With DFT-LDA, we obtain for ordered GeS₀.₇₅Se₁.₂₅ in C2, No. 5 ((001)-plane biaxial strain: -2%) a hole effective mass (harmonic mean over directions) of 0.382 m0, a strain energy E_s of 4.741 meV atom⁻¹ and a half-trace of the in-plane stress tensor (compression negative) of -1.589 GPa.

With DFT (PBE), we obtain for CaSnZr₂O₆ in P4/mmm, No. 123 a CBM effective mass of 0.71 m0.

With SCAN, we obtain for a sheet of AlVSe4 (remark: doubtful: it includes the strain energy of another functional's geometry) an enthalpy of formation of -0.7 eV/atom.

Calculations on ordered Sn₀.₂₅Si₀.₇₅C in Cm, No. 8 with PW91 yield a CBM effective mass of 0.37 m0.

With revPBE, we obtain for LaYO₃ in P3m1, No. 156 a computed E_g (direct) of 4.519 eV.

Calculations on NbW₂Si₆ in C222, No. 21 with PET-MAD-S 1.6 (machine-learned potential) yield a B_0 of 189 GPa.

With MACE-MPA-0 (machine-learned potential), we obtain for ZnCdTe2 in R3m (+2.25% biaxial strain in the (0001) plane) a volume of 34 A^3/atom.

Calculations on Zr₃N₄ in I-43d, No. 220 with DFT (PBE) yield a computed E_g (direct) of 1.631 eV. Experimentally, Zr3N4 (cubic (c-Zr3N4), I-43d) has a band gap of 1.6 eV.

With DFT (PBEsol), we obtain for Ge11C in P3m1 a density of states N(E) averaged over approximately E_F ± 0.4 eV of 0.092 states/eV per atom.

With DFT (PBEsol), we obtain for KLiSnN2 in P-4m2 an a-axis length of 3.697 Å, a unit-cell edge length c of 6.218 Å, a crystal density of 3.767 g cm⁻³, an average nearest-neighbor distance ⟨d_NN⟩ of 2.243 Å, a minimum distance from Li to its nearest neighbors of 2.104 Å and a maximum first-shell bond length around lithium of 2.104 Å.

Calculations on Ge₂In₂O₅ in P-3m1, No. 164 (in the Ge₂Ga₂O₅ lattice) with rev-vdW-DF2 yield a hole effective mass (harmonic mean over directions) of 0.754 m0.

Calculations on LuNi4P2 in P42/mnm (+0.75% biaxial strain in the (100) plane) with r2SCAN meta-GGA yield a density of states N(E) averaged over approximately E_F ± 0.4 eV of 0.666 states/eV per atom, a strain energy E_s of 1.178 meV atom⁻¹ and a half-trace of the in-plane stress tensor (compression negative) of 2.060 GPa.